DFT results

PET-OMat-S+D3(BJ) (machine-learned potential) predicts that the thortveitite-type indium germanate (1 1 0) surface (10.6 Å film) has a γ_surf of 0.99 J/m². DFT-r2SCAN predicts that the w-boron nitride (11-20) surface (5.1 Å film) (remark: doubtful: it includes the strain energy of another functional's geometry) has a γ_surf of 2.30 J/m². DFT-PBE gives the delta-dinickel silicide (1 0 0) surface (4.9 Å film) (remark: doubtful: it includes the strain energy of another functional's geometry) a γ_surf of 1.80 J/m². SevenNet-0 (machine-learned potential) predicts that the (111) surface of MgCd3 (Pm-3m) (10.3 Å film) has a γ_surf of 0.41 J/m². DFT-PBE predicts that the (110) surface of ZrTi2N3 (I4/mmm) (4.4 Å film) (remark: doubtful: it includes the strain energy of another functional's geometry) has a γ_surf of 1.34 J/m². DFT-PBE gives the rhombohedral SnZnPAs (11-20) surface (R3m) (4.1 Å film) a γ_surf of 0.41 J/m². DFT-PBE gives the marcasite-type nickel diantimonide (0 0 1) surface (11.7 Å film) a γ_surf of 0.84 J/m². r2SCAN+D3(BJ)-ATM predicts that the (1 1 1) surface of cubic CdH2 (cadmium hydride) (Fm-3m) (11.7 Å film) (remark: doubtful: the cells may differ in a second way, such as a distortion that only some of them made, so their differences needn't come from the stated change) has a γ_surf of -0.15 J/m². DFT-PBEsol gives the B31 nickel monosilicide (1 0 0) surface (5.1 Å film) a γ_surf of 2.41 J/m². CHGNet 0.3.0 (machine-learned potential) gives the (11-20) surface of rhombohedral RhCo intermetallic (R-3m) (6.6 Å film) a γ_surf of 1.77 J/m². DFT-PBE gives the trigonal Cd3Se2Te (11-20) surface (P3m1) (4.4 Å film) (remark: doubtful: it includes the strain energy of another functional's geometry) a γ_surf of 0.25 J/m². DFT-PBE predicts that the orthorhombic AlIn2Sb2As (0 1 0) surface (Imm2) (19.9 Å film) (remark: doubtful: it includes the strain energy of another functional's geometry) has a γ_surf of 0.40 J/m². SevenNet-0 (machine-learned potential) gives the (0 1 0) surface of orthorhombic LaAu intermetallic (Cmcm) (5.7 Å film) a γ_surf of 0.41 J/m². DFT-PBEsol predicts that the (0 0 1) surface of monoclinic MnNbSi2 (manganese niobium silicide) (P2_1) (4.8 Å film) (remark: doubtful) has a γ_surf of 2.36 J/m². PW91 gives the (101) surface of C16 Zr2Ni (I4/mcm) (10.2 Å film) (remark: doubtful: it includes the strain energy of another functional's geometry) a γ_surf of 1.92 J/m². DFT (LDA) gives the (1 0 0) surface of orthorhombic FeNiB2 (iron nickel boride) (Pmn2_1) (4.6 Å film) (remark: doubtful: it includes the strain energy of another functional's geometry) a γ_surf of 3.70 J/m². DFT-PBEsol gives the (0001) surface of β-Ge3N4 (P63/m) (7.8 Å film) (remark: doubtful: it includes the strain energy of another functional's geometry) a γ_surf of 2.15 J/m². PET-OMat-S+D3(BJ) (machine-learned potential) predicts that the monoclinic GaInPAs (0 1 0) surface (Cm) (4.1 Å film) has a γ_surf of 0.61 J/m². MACE-MPA-0 (machine-learned potential) gives the NaCl-type lutetium bismuthide (0 0 1) surface (6.2 Å film) a γ_surf of 0.42 J/m². DFT-PBE predicts that the fluorite-type cobalt disilicide (1 1 1) surface (Fm-3m) (12.3 Å film) (remark: doubtful: it includes the strain energy of another functional's geometry) has a γ_surf of 1.59 J/m². WC predicts that the (0 1 0) surface of orthorhombic FeB4 (iron tetraboride) (Pnnm) (5.3 Å film) (remark: doubtful: it includes the strain energy of another functional's geometry) has a γ_surf of 4.03 J/m². MACE-MPA-0 (machine-learned potential) gives the (10-10) surface of trigonal CoNi2Si6 (cobalt nickel silicide) (P-3m1) (6.6 Å film) a γ_surf of 1.43 J/m². SevenNet-0 (machine-learned potential) gives the (1 1 0) surface of coloradoite (mercury telluride) (9.4 Å film) a γ_surf of 0.05 J/m². DFT-r2SCAN predicts that the (11-20) surface of ZrVC2 (R-3m) (9.3 Å film) has a γ_surf of 2.88 J/m². revTPSS predicts that the monoclinic Ge5SSe2Te2 (0 1 0) surface (Cm) (8.0 Å film) (remark: doubtful: it includes the strain energy of another functional's geometry) has a γ_surf of 0.20 J/m². DFT-PBE predicts that the antifluorite magnesium stannide (1 1 1) surface (Fm-3m) (15.7 Å film) has a γ_surf of 0.44 J/m². DFT-PBEsol predicts that the (11-20) surface of ZnGeN2 (R3m) (9.5 Å film) has a γ_surf of 1.32 J/m². PET-OMat-S (machine-learned potential) gives the (11-20) surface of rhombohedral NaBiS2 (sodium bismuth sulfide) (R-3m) (8.1 Å film) a γ_surf of 0.34 J/m². vdW-DF gives the (11-20) surface of rhombohedral Li4MgHg2Ge (lithium magnesium mercury germanide) (R3m) (4.6 Å film) (remark: doubtful: it includes the strain energy of another functional's geometry) a γ_surf of 0.72 J/m². DFT-PBE predicts that the rhombohedral ordered Mg0.5Cd0.5S (11-20) surface (R-3m) (11.4 Å film) has a γ_surf of 0.68 J/m². PET-MAD-S 1.6 (machine-learned potential) predicts that the rock salt tantalum carbide (1 1 0) surface (11.0 Å film) has a γ_surf of 3.56 J/m². Measurements on TaC (phase not stated) find a mean surface energy of 1.29 J/m² (1373 K). DFT-PBEsol predicts that the (0 1 0) surface of orthorhombic TiIrO4 (titanium iridium oxide) (Cmmm) (9.7 Å film) has a γ_surf of 1.02 J/m².